SrIn(111) surface in Fdd2, orthorhombic, terminated by half a plane of In over Sr and In | r²SCAN | WF 2.84 eV
In0.367Ga0.633N in P63mc, random alloy | r²SCAN | mixing energy per atom (ΔE_mix) 44.8 meV atom⁻¹ | symmetric Margules parameter W 0.386 eV per shared site | mass per unit volume 6.50 g/cm3 | (V − V_Vegard)/V_Vegard -0.1 %
Sr2ZnWO6 in I4/m, (101) surface, ending in half a plane of Zn over O, from the bulk band edges | r²SCAN | E_vac − E_VBM 5.18 eV
diamond cubic Si in Fd-3m, As on Si's site next to a vacancy of Si | HSE06 | pairing energy (As_Si[+1] + V_Si[0] ⇌ (As_Si–V_Si)[+1], energy released on pairing) 0.84 eV | pairing energy (As_Si[+1] + V_Si[-1] ⇌ (As_Si–V_Si)[0], energy released on pairing) 1.37 eV
Hf4CoP(101) surface in P4/mcc, tetragonal, terminated by 2 Hf over CoP | r²SCAN | γ_surf 1.98 J/m²
orthorhombic divanadium carbide(010) surface, terminated by V2C over V2C | r²SCAN | γ_surf 3.58 J/m²
BaNbS3(10-10) surface in P63/mmc, hexagonal, terminated by BaS over 2 S | r²SCAN | isotropic part of the surface stress tensor (positive for tension) -0.3 N/m
Hf5N2(100) surface in C2/c, monoclinic, terminated by Hf over N | r²SCAN | isotropic part of the surface stress tensor (positive for tension) 1.8 N/m
Mg6Sn2Ge(013) surface in Immm, orthorhombic, terminated by Mg over 2 Mg, from the bulk band edges | r²SCAN | E_vac − E_CBM 2.88 eV
MgCdTe2 in Pmc21, orthorhombic, Li_Mg defect | r2SCAN+rVV10 with HSE06 band edges | number of unpaired electrons (q = +1) 0.00 | number of unpaired electrons (q = 0) 1 | number of unpaired electrons (q = -1) 0.00
PdCrTeO6(100) surface in P42nm, tetragonal, terminated by 3 O over PdCrTe | r²SCAN | WF 6.62 eV
LiVO2(TeO3) in P212121, orthorhombic, Te_Li defect, under the most favorable growth conditions for the defect | r2SCAN with HSE06 band edges | formation energy for E_F in the middle of the band gap 0.38 eV
YAl3N4 in Cm, monoclinic, H_i defect, under the most favorable growth conditions for the defect | r2SCAN with HSE06 band edges (remark: further charges may be stable) | formation energy for E_F in the middle of the band gap 0.12 eV
Cs3In2Br9(10-10) surface in P63/mmc, hexagonal, terminated by half a plane of Cs over Br, from the bulk band edges | r2SCAN+rVV10 | E_vac − E_CBM 3.64 eV
CsGdSiS4(011) surface in P212121, orthorhombic, terminated by half a plane of S over half a plane of Gd, S, Si, half a plane of S and S, from the bulk band edges | HSE06 | E_vac − E_CBM 2.54 eV
ErBi2O4Cl in P4/mmm, tetragonal, V_Cl defect, under the most favorable growth conditions for the defect | r2SCAN with HSE06 band edges | formation energy for E_F in the middle of the band gap -0.68 eV
cubic yttria in Ia-3, cubic, H_i–Hf_Y complex | HSE06 (remark: at or just beyond a band edge in HSE06) | (-1/-2) double acceptor level above the valence band 5.80 eV | (-1/-2) double acceptor level below the conduction band -0.14 eV
Ag2CdSnS4 in Pc, Er on Cd's site | HSE06 (remark: 4f levels left out) | (+1/0) donor level above the valence band 1.56 eV | (+1/0) donor level below the conduction band 0.02 eV
hexagonal cadmium sulphide, V_S defect, under the most favorable growth conditions for the defect | r2SCAN+rVV10 with HSE06 band edges (remark: further charges may be stable) | formation energy for E_F in the middle of the band gap 1.24 eV
La2FeAlO6(10-11) surface in R-3, rhombohedral, terminated by O over half a plane of Al and LaO | r2SCAN+U | γ_surf 1.76 J/m²
MnSn4Te5(110) surface in I4, tetragonal, terminated by Sn over Te, from the bulk band edges | HSE06 | E_vac − E_CBM 3.86 eV
indium monosulfide(0001) surface in R3m, rhombohedral, terminated by S over In, from the bulk band edges | HSE06 | E_vac − E_VBM 6.28 eV
ruthenium diselenide in P21/m, monoclinic | r2SCAN+rVV10 | formation energy -0.41 eV atom⁻¹; vs lab value: RuSe2 (Pa-3): formation enthalpy = -175.3 kJ/mol, or -0.60562 eV/atom (298 K)
Sc2Se2S in C2/m, monoclinic, Fe_Sc defect, Wyckoff position 4g (0, 0.34, 0), chemical potential limit giving the lowest defect formation energy | r2SCAN with HSE06 band edges | formation energy for E_F in the middle of the band gap 0.69 eV
monoclinic hafnia in P21/c, monoclinic, Si_Hf–S_O complex | HSE06 (remark: S_O–Si_Hf(+4) has rearranged away from the named sites; a level of S_O–Si_Hf may be missing) | (+4/0) transition level above the valence band 2.13 eV | (+4/0) transition level below the conduction band 3.56 eV
wurtzite aluminum antimonide in P63mc, hexagonal, Al_Sb defect | r2SCAN+rVV10 with HSE06 band edges (remark: further charges may be stable) | emission bandwidth at 300 K for hole capture by a center of charge -2 0.22 eV
V8C7 in P4332, neutral V vacancy, site 24e at 0.11 0.13 0.88, V-rich | r²SCAN | defect formation energy (no ionic relaxation) 4.76 eV | change in net magnetic moment 0.0 μ_B
BiAl(BO3)2(10-1) surface in C2, monoclinic, terminated by O over O | r²SCAN | Δz of surface O (positive away from the slab center) -0.56 Å
natrotantite (Na2Ta4O11), Na_Ta defect, 6b site (0, 0, 0) | r2SCAN with HSE06 band edges (remark: further charges may be stable) | (0/-1) acceptor level above the valence band 1.65 eV | (0/-1) acceptor level below the conduction band 3.36 eV | (-1/-4) transition level above the valence band 1.71 eV | (-1/-4) transition level below the conduction band 3.30 eV
zinc pyroarsenate in C2/c, monoclinic, Si_As defect, at (0.24, 0.02, 0.54), Wyckoff 8f | r2SCAN with HSE06 band edges (remark: further charges may be stable) | (0/-1) acceptor level above the valence band 1.36 eV | (0/-1) acceptor level below the conduction band 2.83 eV
Mo3Si0.75Ga0.25 in Pm-3n, cubic, randomly substituted solid solution | r²SCAN | mean first-shell distance R for Mo–Si pairs 2.73 Å | mean first-shell distance R for Mo–Ga pairs 2.75 Å
C14 HfAl2, neutral V_Al defect, Wyckoff 2a, (x, y, z) = (0, 0, 0), Al-rich chemical potentials | r²SCAN | defect formation energy (no ionic relaxation) 2.29 eV